Simulation summary

At the r²SCAN+rVV10 level, Cs2P3 in Fmmm shows a ρ of 3.40 g/cm^3, a formation energy with respect to competing phases of -60 meV per atom and a cohesive energy Ec of 3.07 eV atom⁻¹. According to DFT (PBE), hexagonal AuCs5Te2 in #194 has a ρ of 3.70 g/cm^3, a formation energy with respect to competing phases of 34 meV per atom and a cohesive energy Ec of 2.26 eV atom⁻¹. According to r²SCAN+U, tetragonal Cl6K2MnPd in #87 has a ρ of 2.96 g/cm^3 and a formation energy with respect to competing phases of 47 meV per atom. According to r2SCAN meta-GGA, rhombohedral Al2LaLuO6 in #146 has a ρ of 7.32 g/cm^3, a formation energy with respect to competing phases of 58 meV per atom and a cohesive energy Ec of 6.81 eV atom⁻¹. According to DFT (PBE), cubic InIrMgPd in #216 has a ρ of 10.95 g/cm^3, a formation energy with respect to competing phases of 26 meV per atom, a cohesive energy Ec of 4.15 eV atom⁻¹ and a DOS(EF) of 0.42 per eV per atom. At the DFT (PBE) level, Ta3V2B3 in P63/mcm shows a ρ of 11.58 g/cm^3, a formation energy with respect to competing phases of 195 meV per atom, a cohesive energy Ec of 7.26 eV atom⁻¹ and a DOS(EF) of 0.64 per eV per atom. According to r2SCAN meta-GGA, rhombohedral Pd4Y3 in #148 has a ρ of 7.98 g/cm^3, a formation energy with respect to competing phases of -22 meV per atom, a cohesive energy Ec of 5.04 eV atom⁻¹ and a DOS(EF) of 0.39 per eV per atom. According to DFT (PBE), TiAl9 in Cmmm has a ρ of 2.97 g/cm^3, a formation energy with respect to competing phases of 21 meV per atom, a cohesive energy Ec of 3.76 eV atom⁻¹ and a DOS(EF) of 0.43 per eV per atom. At the r²SCAN+U level, rhombohedral CrO3V in #148 shows a ρ of 5.05 g/cm^3 and a formation energy with respect to competing phases of -3 meV per atom. At the r2SCAN meta-GGA level, trigonal AsFeO4 in #152 shows a ρ of 3.64 g/cm^3, a formation energy with respect to competing phases of 19 meV per atom and a cohesive energy Ec of 4.59 eV atom⁻¹. As measured, AsFeO4 (monoclinic, P21/c) has a density of 4.32 g/cm³ (single crystal, specific gravity). According to DFT (PBE), hexagonal BiCsMg in #194 has a ρ of 4.55 g/cm^3 and a cohesive energy Ec of 1.96 eV atom⁻¹. According to DFT (PBE), La3Ti4O12 in Amm2 has a ρ of 5.55 g/cm^3, a formation energy with respect to competing phases of 25 meV per atom, a cohesive energy Ec of 7.00 eV atom⁻¹ and a DOS(EF) of 0.28 per eV per atom. According to optB86b-vdW, orthorhombic AgBiBr2S in #63 has a ρ of 6.52 g/cm^3 and a formation energy with respect to competing phases of -8 meV per atom. According to r²SCAN+rVV10, hexagonal GaNa3P4Sr3 in #186 has a ρ of 3.14 g/cm^3, a formation energy with respect to competing phases of -22 meV per atom and a cohesive energy Ec of 3.37 eV atom⁻¹. At the r2SCAN meta-GGA level, monoclinic Ag2CaLu2S5 in #8 shows a ρ of 5.95 g/cm^3, a formation energy with respect to competing phases of 26 meV per atom and a cohesive energy Ec of 4.80 eV atom⁻¹. At the r2SCAN meta-GGA level, GdGaAl3 in I4mm shows a ρ of 5.25 g/cm^3, a formation energy with respect to competing phases of 40 meV per atom, a cohesive energy Ec of 3.89 eV atom⁻¹ and a DOS(EF) of 0.43 per eV per atom.